polar orthorhombic HfO<sub>2</sub> (space group Pca2<sub>1</sub>), substitutional Ba impurity at the Hf site
functional: HSE
remark: the host's gap may be too narrow
transition level above valence band (0/-1): 1.02 eV
transition level below conduction band (0/-1): 5.05 eV
transition level above valence band (-1/-2): 1.46 eV
transition level below conduction band (-1/-2): 4.62 eV

Al-for-B substitution in a suspended h-BN monolayer
functional: rev-vdW-DF2
remark: such values missed their lab check
transition level above valence band (0/-1): 3.81 eV
transition level relative to the vacuum level (0/-1): -2.16 eV